With r2SCAN molecular dynamics, we obtain for the Mo primary knock-on atom (PKA) in MoS2 (2H polytype, coordination 6 to S, 150-atom box at 0 K, r2SCAN+rVV10-relaxed lattice, recoil direction about 3° from [10-10], 65° away from a neighbour bond, impact parameter 1.4 Å relative to the Mo atom 2.8 Å ahead, single 51.4 eV recoil trajectory) a PKA kinetic energy at t = 69.03 fs of 0.88 eV, a PKA kinetic energy at t = 103.77 fs of 0.04 eV, a PKA kinetic energy at t = 150.85 fs of 0.83 eV, a PKA kinetic energy at t = 228.98 fs of 4.39 eV, a PKA kinetic energy at t = 340.24 fs of 0.19 eV and a PKA kinetic energy at t = 509.25 fs of 0.29 eV.
With r2SCAN molecular dynamics, we obtain for a recoiling W atom in WS2 (2H polytype, bonded to 6 S, 150-atom cell at 0 K, at r2SCAN+rVV10's lattice, kicked along [-0.32 1 -0.68 -0.47], 16° from pointing at a bonded neighbour, on a line that passes 0.7 Å from the S atom 2.3 Å ahead, one trajectory after a recoil of 18.8 eV) a PKA kinetic energy at t = 92.91 fs of 2.51 eV, a PKA kinetic energy at t = 139.53 fs of 0.94 eV, a PKA kinetic energy at t = 213.15 fs of 0.68 eV, a PKA kinetic energy at t = 314.17 fs of 0.25 eV, a PKA kinetic energy at t = 473.04 fs of 0.01 eV and a PKA kinetic energy at t = 706.6 fs of 0.14 eV.
Calculations on a recoiling O atom in InGaZnO4 (layered, Ga/Zn-ordered structure, axes b < a < c, bonded to 1 Ga and 3 In, 182-atom cell at 0 K, kicked about 3° off [001], 56° from pointing at a bonded neighbour, on a line that passes 1.7 Å from the O atom 4.5 Å ahead, one trajectory after a recoil of 15.7 eV) with r2SCAN molecular dynamics (remark: may be off, as a trajectory didn't conserve energy well) yield a PKA kinetic energy at t = 311.51 fs of 0.01 eV and a PKA kinetic energy at t = 469 fs of 0.02 eV.
Calculations on a recoiling Al atom in AlSb (F-43m) (bonded to 4 Sb, 144-atom cell at 0 K, kicked along [-1 0.15 0.55], 46° from pointing at a bonded neighbour, on a line that passes 1.2 Å from the Sb atom 5.0 Å ahead, one trajectory after a recoil of 20.6 eV) with r2SCAN molecular dynamics yield a PKA kinetic energy at t = 404.51 fs of 0.68 eV, a PKA kinetic energy at t = 607.51 fs of 0.01 eV, a PKA kinetic energy at t = 911.2 fs of 0.03 eV and a PKA kinetic energy at t = 1369.18 fs of 0.10 eV.
Calculations on the N primary knock-on atom (PKA) in cubic BN (F-43m, no. 216) (struck atom bonded to 4 B, 29.7 eV transferred, single event, 184 atoms per cell, 0 K, initial momentum ~3° off [110] and 33° off the direction to a bonded atom, N lying 2.5 Å downrange at a lateral offset of 0.1 Å) with r2SCAN molecular dynamics yield a PKA kinetic energy at t = 26.81 fs of 1.21 eV, a PKA kinetic energy at t = 38.47 fs of 0.04 eV, a PKA kinetic energy at t = 57.71 fs of 0.41 eV, a PKA kinetic energy at t = 86.52 fs of 0.05 eV and a PKA kinetic energy at t = 131.61 fs of 0.19 eV.
With r2SCAN molecular dynamics, we obtain for a recoiling Al atom in AlN (P63mc) (wurtzite structure, bonded to 4 N, 192-atom cell at 0 K, kicked about 3° off [0001], 3° from pointing at a bonded neighbour, on a line that passes 0.1 Å from the N atom 1.9 Å ahead, one trajectory after a recoil of 106 eV) a PKA kinetic energy at t = 35.84 fs of 0.24 eV, a PKA kinetic energy at t = 53.49 fs of 0.18 eV, a PKA kinetic energy at t = 81.05 fs of 0.40 eV, a PKA kinetic energy at t = 120.6 fs of 2.26 eV, a PKA kinetic energy at t = 181.21 fs of 0.73 eV and a PKA kinetic energy at t = 270.32 fs of 0.12 eV.
With r2SCAN molecular dynamics, we obtain for the Si primary knock-on atom (PKA) in Si3N4 (β-Si3N4-type, 4 N neighbours, 182-atom cell, 0 K, knock-on launched along four-index [-0.54 0.06 0.49 -1], 34° off the nearest bond, miss distance 0.3 Å to the Si atom 3.0 Å ahead, single run at 97.2 eV recoil energy) a PKA kinetic energy at t = 3.5 fs of 78.45 eV, a PKA kinetic energy at t = 4.89 fs of 68.90 eV, a PKA kinetic energy at t = 7.42 fs of 55.42 eV, a PKA kinetic energy at t = 10.86 fs of 27.94 eV, a PKA kinetic energy at t = 16.36 fs of 9.77 eV and a PKA kinetic energy at t = 24.74 fs of 6.18 eV.